crystal & symmetry & method & plasma energy [eV] & root mean square (RMS) electron velocity on the Fermi surface [×10⁵ m/s] & resistivity–mean free path product (ρλ) [×10⁻¹⁶ Ω m²] & smallest principal plasma frequency [eV] & largest principal value of ωp [eV] & ρλ along the most favorable axis [×10⁻¹⁶ Ω m²] \\
\hline
Sr2Au6SiAs & Pmmn & r2SCAN & 3.52 & 5.23 & 23.0 & 2.53 & 4.43 & 16.9 \\